Simulation summary

## YHfAu4 (space group P4/mmm), (100)-oriented surface, terminated by a half-occupied layer of HfAu2, with YAu2 beneath
DFT-r2SCAN results
surface energy per unit area: 1.6 J m⁻²

## MnCrO4 (space group Cmcm), (110) surface, ending in O over Cr and 2 O
r2SCAN+U results
surface energy per unit area: 0.7 J m⁻²

## Ta2B (space group I4/mcm), (100)-oriented surface, terminated by a half-occupied layer of B, with Ta beneath
DFT-r2SCAN results
surface energy per unit area: 3.4 J m⁻²

## Na2S2O7 (space group P-1), (100) surface, ending in O over NaO
DFT-r2SCAN results
surface energy per unit area: 0.3 J m⁻²

## Ag2CdSiS4 (space group Pmn21), (010) surface, ending in Ag2S2 over SiS
DFT-r2SCAN results
surface energy per unit area: 0.2 J m⁻²

## MgB9N (space group R-3m), (0001) surface, ending in Mg over 3 B
DFT-r2SCAN results
surface energy per unit area: 2.9 J m⁻²

## Y6IrI10 (space group P-1), (001)-oriented surface, I-terminated, with I and I beneath
r2SCAN+rVV10 results
surface energy per unit area: 0.2 J m⁻²

## MgGa4O7 (space group C2/c), (31-1) surface, ending in 2 O over Ga2O
DFT-r2SCAN results
surface energy per unit area: 1.1 J m⁻²

## Co7NiSi16 (space group Fm-3m), (100) surface, ending in half a plane of Co over 8 Si
DFT-r2SCAN results
surface energy per unit area: 2.5 J m⁻²

## Y3Zn3Al2 (space group Cmcm), (010)-oriented surface, terminated by 2 Y, with 2 Zn beneath
DFT-r2SCAN results
surface energy per unit area: 1.0 J m⁻²

## Cr7(PO4)6 (space group P-1), (010) surface, ending in O (out of CrO3) over CrO2 (out of CrO3) and P
r2SCAN+U results
surface energy per unit area: 0.9 J m⁻²

## Heusler Ni2ZrIn (space group Fm-3m), (110) surface, ending in Ni2ZrIn over Ni2ZrIn
DFT-r2SCAN results
surface energy per unit area: 1.6 J m⁻²

## ZrSb2 (space group Pnnm), (100) surface, ending in Sb over Zr
DFT-r2SCAN results
surface energy per unit area: 0.9 J m⁻²

## FeSiB (space group C2/m), (001)-oriented surface, Si-terminated, with Fe beneath
DFT-r2SCAN results
surface energy per unit area: 2.0 J m⁻²

## Ru2Zn3Sn2 (space group Pnma), (100)-oriented surface, RuZn-terminated, with Zn beneath
DFT-r2SCAN results
surface energy per unit area: 1.6 J m⁻²

## Hf2Ta2C3 (space group C2/m), (001) surface, ending in Hf over C
DFT-r2SCAN results
surface energy per unit area: 2.4 J m⁻²

## Sr2Ag2Sn (space group C2/c), (31-1)-oriented surface, Ag-terminated, with Ag and Sr beneath
DFT-r2SCAN results
surface energy per unit area: 0.7 J m⁻²

## Zr3Co (space group Cmcm), (021)-oriented surface, Zr-terminated, with ZrCo beneath
DFT-r2SCAN results
surface energy per unit area: 1.9 J m⁻²

## La6Sn3O2 (space group I4/mmm), (001)-oriented surface, La-terminated, with Sn beneath
DFT-r2SCAN results
surface energy per unit area: 0.5 J m⁻²

## CePdAs (space group P6_3/mmc), (10-10)-oriented surface, PdAs-terminated, with 2 Ce beneath
DFT-r2SCAN results
surface energy per unit area: 1.4 J m⁻²

## GaP3O9 (space group P2_1/c), (011)-oriented surface, terminated by a half-occupied layer of Ga2O6, with P beneath
DFT-r2SCAN results
surface energy per unit area: 0.8 J m⁻²

## RbY3F10 (space group Fm-3m), (100)-oriented surface, Y-terminated, with a half-occupied layer of Rb and 4 F beneath
DFT-r2SCAN results
surface energy per unit area: 0.7 J m⁻²

## ThCr2Si2-type PrNi2As2 (space group I4/mmm), (001)-oriented surface, terminated by a half-occupied layer of Pr, with As beneath
DFT-r2SCAN results
surface energy per unit area: 1.1 J m⁻²

## CaTaO2N (space group Pmc2_1), (110)-oriented surface, O-terminated, with Ta, O and Ca2ON beneath
DFT-r2SCAN results
surface energy per unit area: 1.7 J m⁻²